Calculated properties

PET-OMat-S (machine-learned potential) predicts that HfNbTa2C4 (space group P2/m, No. 10) has a bulk modulus K of 284 GPa.
HISS gives D03 Fe3Ge a calculated band gap of 0.0 eV.